First-principles data

rutile SnO2, Mg on the Sn site, charge +1, spin 3/2, about Cs symmetry, nucleus: Sn with 6 O at 2.02 to 2.08 Å, 4.26 Å from the atom with the most spin, mean of 2 alike; r²SCAN on HSE06 geometries (remark: a lower, rearranged state exists; the ground state is unsure; the isotropic part lacks core polarization); Fermi contact term of the ¹¹⁹Sn hyperfine interaction 13.8 MHz; axial component b of the tin-119 hyperfine tensor (A∥ = A_iso + 2b) -0.19 MHz